First-principles data

## S diffusion along the coincidence interface of Cu(111) with two sheets of 2H-MoS2, domain-matched at 19:12 surface unit cells, 6.6° twist, MoS<sub>2</sub> carrying strains of -0.2% and -0.2%
r2SCAN+rVV10 results
remark: the same calculation in r2SCAN missed its lab check; an idealized interface
S–V pair migration energy along [-101] (Cu sites): 0.82 eV
S–V pair migration energy along [1-21] (Cu sites): 0.82 eV